DFT results

When a (10$\bar{1}$0)-oriented surface of InPd$_{2}$Ti in P6$_{3}$/mmc, No. 194 (11.4 Å thick) is calculated with BEEF-vdW, the work function is 4.68 eV.
We ran EAM (force field) on Au$_{8}$PdMg$_{2}$ in C2/m, No. 12 and found that its shear modulus (Hill average) is 24.84 GPa, its Young's modulus (Hill average) is 70.21 GPa, its Poisson's ratio (Hill average) is 0.413, its longitudinal speed of sound in a polycrystal is 3.328 km/s, its transverse speed of sound in a polycrystal is 1.281 km/s and its elastic Debye temperature is 167.4 K.